DFT results

Calculations on a Ga atom (bonded to 5 O; 3.36 Å from the defect) at an O vacancy (charge +2; the missing O was bonded to 1 In, 1 Ga and 2 Zn; nearest metals Zn at 2.1 Å, Zn at 2.3 Å, In at 2.5 Å, Zn at 3.0 Å and Ga at 3.1 Å) in InGaZnO$_4$ (amorphous, quench rate = 3 K/ps) with LAK on r²SCAN geometries (remark: such values missed their lab check; a learned potential made the glass; includes a lasting rearrangement of the glass) yield a C_Q(⁷¹Ga) of -6.3 MHz.